Computed values

Crystal & Space group & Case & Functional & Remark & Result \\
\hline
SnO2 (P42/mnm) with a substitutional antimony concentration of 1.1×10²¹ cm⁻³ (4.17% of the tin positions) & - & without spin-orbit coupling, periodic arrangement of neutral dopant atoms, undoped bulk r2SCAN cell dimensions & r2SCAN & not checked against measurements & penetration of the Fermi level into the rigid conduction band of the undoped host filled with as many electrons 1.293 eV; rigid-band density of states at the Fermi level of the undoped host at the same electron concentration 1.8e+21 per eV per cm³ \\
TiN (100), bare & - & reaction IMe → C5H7N2* + H* (by C-H scission, with the H going to the surface's N; IMe = 1,3-dimethylimidazol-2-ylidene), 1.16 nm² supercell, gas pressure 10 Pa & transition-state theory on r²SCAN+rVV10 & this method missed its lab check on sticking probabilities; the product can fall back, so it assumes a further step that takes 1 s; with estimated vibrations & log10 of net reaction events per site per second at 150 °C, disregarding competing reactions -10.1; log10 of net reaction events per site per second at 250 °C, disregarding competing reactions -8.6; log10 of net reaction events per site per second at 350 °C, disregarding competing reactions -8.9; log10 of net reaction events per site per second at 450 °C, disregarding competing reactions -9.7 \\
α-aluminum oxide & R-3c & carbon at the aluminum position, charge state 0, 1 unpaired spin, C displaced from the lattice site & PBEsol & - & length of each of the 3 shortest C–O contacts, counting neighbors of C and of its unrelaxed position 1.41 Å; spring constant for stretching between carbon and each of the 3 closest oxygen atoms adjacent to it or to its initial position 14.9 eV/Å²; d(C–O) for the 4th–6th nearest O atoms among those neighbouring C or its original site 2.61 Å; longitudinal spring constant between carbon and its 4th through 6th nearest oxygen atoms among the neighbors of its relaxed and initial positions 0.1 eV/Å² \\
tetragonal STO & I4/mcm & copper at the titanium position, charge -2, spin 1/2, about C1 symmetry, nucleus: O with 1 Ti at 1.86 Å, 1 Cu at 1.98 Å and 4 Sr at 2.69 to 2.78 Å, 1.98 Å from the atom with the most spin, mean of 2 alike & HSE06 & some of the distortion may be the host's own & isotropic hyperfine parameter a for ¹⁷O -50.3 MHz; anisotropic ¹⁷O hyperfine coupling constant b (A∥ = a + 2b) -9.92 MHz; quadrupolar coupling constant χ of oxygen-17 -2.22 MHz; η 0.07; N↑ − N↓ in the atom's Voronoi cell 0.056 electrons; spin-up minus spin-down s occupation in the atom's PAW sphere 0.006 electrons \\
a-Si3N4 with 4.3 NH2/nm² and 4.3 NH/nm² & - & reaction [CHO2]* + Ru(tmm)(CO)3 → [CHO2]Ru(tmm)(CO)2* + CO (Ru(tmm)(CO)3 = tricarbonyl(trimethylenemethane)ruthenium) at a full inhibitor layer of HCOOH (bound by HCOOH + NH2* → CHO2* + NH3; 4.3 per nm²), 1.16 nm² of surface per supercell & r²SCAN+rVV10 & an unconfirmed saddle; one patch of a glass that a learned potential made; the slab has a lower form & reacting Ru···O separation at the transition state 2.69 Å; reacting Ru···C separation at the transition state 2.74 Å \\
non-crystalline In-Ga oxide of metal composition In:Ga = 1:5 & - & O atom (bonded to 1 In and 2 Ga; to 2 In and 2 Ga without the defect; 2.40 Å from the defect) at an O vacancy holding two H (charge +2; as one H on metal and a hydroxyl; the missing O was bonded to 1 In and 3 Ga; nearest metals Ga at 1.9 Å, Ga at 2.2 Å, Ga at 2.3 Å, In at 2.5 Å and Ga at 3.6 Å) & HSE06 on r²SCAN geometries & such values missed their lab check; a learned potential made the glass; the sign means little, as η is near 1 & nuclear quadrupole coupling constant C_Q of ¹⁷O -3.36 MHz \\
C_i near the SiO2/4H-SiC interface, polar (0001) and (000-1) faces & - & 1.0 Å into the amorphous SiO2 from interface 1, the Si face, (0001), of 4H-SiC against SiO2, bonded to 1 H + 1 O + 1 Si at charge +2, bonded to 1 O + 3 Si at charge -2 & r2SCAN & one site in one model; a metastable level in HSE06; the defect moves or rebonds away from this site; the same calculation in HSE06 missed its lab check & (+2/+1) charge transition level above the VBM of 4H-SiC 0.11 eV \\
gaseous CH2=CF⁻ & - & singlet, anion of: 1-fluorovinyl radical & ωB97X-D3(BJ) & - & zero-point energy correction 0.801 eV; lowest harmonic vibrational frequency 500 1/cm; harmonic wavenumber of the highest-frequency mode 3174 1/cm \\
pristine C54 TiSi2(001) & - & N atom (bonded to 2 C and Si, and to Ti of the surface) of intact adsorbed SiMe3(NMe2), surface concentration Γ = 0.64 nm⁻² & r²SCAN on r²SCAN+rVV10 geometries & the thin slab distorts; the surface is metastable, as it has a lower form; a bond of the surface opens & ground-state Bader charge of N -1.47 e; Bader charge of N with the core hole (hole charge included) -1.31 e; adsorbate's uptake of Bader electrons in response to core ionisation (overstates the charge transfer) 0.28 \\
Zr(NMe2)4 adsorbed on hydroxylated monoclinic HfO2(-111), with 2.3 terminal OH and 2.3 bridging OH per nm² & - & molecular adsorbate, areal density 0.76 nm⁻² & r²SCAN+rVV10 & at best metastable, as a reacted form is lower in r2SCAN+rVV10 & minimum N-Hf distance between adsorbate N and surface Hf 2.34 Å; minimum Zr-O distance between adsorbate Zr and surface O 2.17 Å; shortest donor-H-to-acceptor distance in O-H···N hydrogen bonds from the surface 1.74 Å; largest adsorption-induced change in Zr-N bond length 0.293 Å; largest adsorption-induced change in C-N bond length 0.039 Å; largest adsorption-induced change in C-H bond length -0.013 Å \\
β-silicon carbide & - & indium at the silicon position, charge state -1, free-carrier scattering neglected & HSE06 (partly with r²SCAN force constants) + T-matrix and Boltzmann transport & the same calculation in r2SCAN missed its lab check on dopants that give free carriers; the defect's scattering is probably a little low; may not be converged in the phonon mesh; from a small supercell, whose images affect the defect strongly & κ_lat(300 K) at a defect concentration of 1×10¹⁷ cm⁻³ 535 W m-1 K-1; κph (T = 300 K, n_def = 1 × 10¹⁸ cm⁻³) 502 W m-1 K-1; lattice thermal conductivity (LTC) with 1 × 10^19 defects/cm^3 at T = 300 K 399 W m-1 K-1; phononic thermal conductivity at 300 K with 1 × 10²⁰ defects per cubic centimeter 215 W m-1 K-1 \\
amorphous InGaZnO4 with a low mass density of 4.75 g cm⁻³ & - & O atom (bonded to 1 In, 1 Ga and 1 Zn; 3.42 Å from the defect) at an O vacancy holding one H (charge +1; as H on metal; the missing O was bonded to 2 In, 1 Ga and 1 Zn; nearest metals Ga at 2.0 Å, In at 2.0 Å, In at 2.5 Å, Zn at 2.8 Å and Zn at 3.5 Å) & HSE06 on r²SCAN geometries & such values missed their lab check; a learned potential made the glass & nuclear quadrupole coupling constant C_Q of ¹⁷O 5.79 MHz \\